First-principles data

## monoclinic Cs2Na3LiBiAs (space group Pm, #6)
PBEsol+D3 results
V/N: 33.2 A^3/atom

## orthorhombic La2Sc3P4As (space group Imm2, #44)
GGA-PBEsol results
B0: 86 GPa

## TiAu2Ga (space group P63/mmc)
r²SCAN results
mass density: 12.22 g/cc
mean NN distance: 2.688 Å
a-axis lattice constant: 4.362 Å
c-axis length: 8.436 Å
Au-site bond length averaged over the 11 nearest neighbours: 2.806 Å

## cubic MgTiIrRh (space group F-43m, #216)
HISS results
wavenumber of the lowest-lying optical phonon at the Brillouin zone centre (negative if imaginary): 205.1 cm^-1

## cubic NiCu2Zn (space group Fm-3m, #225)
GGA-PBEsol results
N(E) within ~0.2 eV of EF: 0.432 states/eV per atom
⟨vF⟩: 7.354 10⁵ m/s
direction-averaged Drude plasma frequency: 7.514 eV
direction-averaged ρλ: 6.642 10⁻¹⁶ Ω m²

## rhombohedral Mg2HgZn2O5 (space group R3m, #160), under 3 GPa
GGA-PBEsol results
remark: without LO-TO splitting
ω_max(Γ): 612 cm^-1

## YRu2Ga2C (space group P4/mmm)
r²SCAN results
N(E) within ~0.2 eV of EF: 0.473 states/eV per atom

## CoPb2 (space group I4/mcm)
GGA-PBEsol results
elastic tensor component C33: 148.7 GPa
elastic tensor component C44: 24.59 GPa
maximum zone-centre phonon frequency ω_max of the modelled cell: 159.6 cm^-1
Poisson's ratio (Hill): 0.319
longitudinal wave velocity of the polycrystalline aggregate: 3.259 km s⁻¹
shear sound speed (polycrystalline): 1.679 km s⁻¹

## monoclinic Nb3W2Mo (space group P2/m, #10)
HSE results
V/N: 16.6 A^3/atom

## hexagonal Ti3IrGa5 (space group P-62m, #189)
r²SCAN results
N(E) within ~0.2 eV of EF: 0.636 states/eV per atom

## rhombohedral CaAgZn2 (space group R-3m, #166)
r2SCAN+SOC results
N(E) within ~0.2 eV of EF: 0.429 states/eV per atom
⟨vF⟩: 8.126 10⁵ m/s

## monoclinic ordered Ge0.875Si0.125 (space group Cm, #8)
HSE results
theoretical minimum direct band gap: 0.874 eV

## trigonal MgAgCl3 (space group P-31m, #162)
r2SCAN+D4+SOC results
remark: doubtful
hole effective mass mh* harmonically averaged over directions: 2.227 m_0

## Rb3La3S3Te2Se (space group Cm)
SevenNet-0 (machine-learned potential) results
G_VRH: 13.65 GPa
VRH Young's modulus: 35.03 GPa
Poisson's ratio (Hill): 0.283
longitudinal wave velocity of the polycrystalline aggregate: 3.226 km s⁻¹
shear sound speed (polycrystalline): 1.776 km s⁻¹
ΘD (elastic): 179.7 K

## InPt2Si2 (space group C2/m)
PET-OMAD-S (machine-learned potential) results
V/N: 17.0 A^3/atom

## AlLa3Y2 (space group P4/mmm)
GGA-PBEsol results
wavenumber of the lowest-lying optical phonon at the Brillouin zone centre (negative if imaginary): 48.64 cm^-1